First-principles data

amorphous oxide with a metal composition of In:Ga:Zn = 5:1:6, Zn atom (neighbours O at 1.88, 1.90 and 1.92 Å; nearest metal Zn at 3.00 Å; 2.13 Å from the defect) at an O vacancy (charge +1; the missing O was bonded to 1 In, 1 Ga and 1 Zn; nearest metals Ga at 1.8 Å, Zn at 2.1 Å, In at 2.4 Å, Zn at 3.3 Å and Zn at 3.8 Å) / LAK on r2SCAN geometries (remark: not checked against measurements; a learned potential made the glass; it may ionize in a larger cell; the isotropic part lacks core polarization; this form is never the stable one in HSE06) / Fermi contact term a_iso for ⁶⁷Zn 8.8 MHz / principal value of A(⁶⁷Zn) with the smallest magnitude 4.8 MHz / zinc-67 principal hyperfine parameter A of intermediate magnitude 5.8 MHz / largest-magnitude principal value of the ⁶⁷Zn hyperfine tensor 15.8 MHz
non-crystalline InGaZnO4, Zn atom (neighbours O at 1.87, 1.99 and 2.07 Å; H at 1.72 Å; nearest metal Ga at 2.95 Å; 1.72 Å from the defect) at an O vacancy holding one H (charge 0; as H on metal; the missing O was bonded to 1 Ga and 2 Zn; nearest metals Ga at 1.7 Å, Zn at 2.1 Å, In at 2.6 Å, Zn at 3.0 Å and Zn at 3.4 Å) / HSE06 on r2SCAN geometries (remark: not checked against measurements; a learned potential made the glass; the isotropic part lacks core polarization; this form is never the stable one in HSE06) / Fermi contact term a_iso for ⁶⁷Zn 16.0 MHz / principal value of A(⁶⁷Zn) with the smallest magnitude 15.0 MHz / zinc-67 principal hyperfine parameter A of intermediate magnitude 15.1 MHz / largest-magnitude principal value of the ⁶⁷Zn hyperfine tensor 18.0 MHz
amorphous oxide with a metal composition of In:Ga:Zn = 1:1:4, Zn atom (neighbours O at 1.92, 2.04, 2.08 and 2.11 Å; nearest metal Zn at 2.76 Å; 1.85 Å from the defect) at an O vacancy (charge +1; the missing O was bonded to 4 Zn; nearest metals Zn at 1.8 Å, Zn at 1.9 Å, Zn at 2.0 Å, Zn at 3.0 Å and Zn at 3.3 Å) / LAK on r2SCAN geometries (remark: not checked against measurements; a learned potential made the glass; it may ionize in a larger cell; the isotropic part lacks core polarization; this form is never the stable one in HSE06) / Fermi contact term a_iso for ⁶⁷Zn 17.2 MHz / principal value of A(⁶⁷Zn) with the smallest magnitude 13.1 MHz / zinc-67 principal hyperfine parameter A of intermediate magnitude 16.2 MHz / largest-magnitude principal value of the ⁶⁷Zn hyperfine tensor 22.4 MHz
amorphous oxide with a metal composition of In:Ga:Zn = 1:3:2, Zn atom (neighbours O at 1.91, 1.94, 1.97 and 2.07 Å; nearest metal Zn at 2.81 Å; 4.31 Å from the defect) at an O vacancy (charge +1; the missing O was bonded to 2 Ga and 1 Zn; nearest metals Ga at 1.7 Å, Zn at 2.9 Å, Ga at 3.0 Å, Ga at 3.1 Å and Ga at 3.3 Å) / DFT-r2SCAN (remark: not checked against measurements; a learned potential made the glass; the isotropic part lacks core polarization; this form is never the stable one in HSE06) / Fermi contact term a_iso for ⁶⁷Zn 11.7 MHz / principal value of A(⁶⁷Zn) with the smallest magnitude 11.0 MHz / zinc-67 principal hyperfine parameter A of intermediate magnitude 11.4 MHz / largest-magnitude principal value of the ⁶⁷Zn hyperfine tensor 12.8 MHz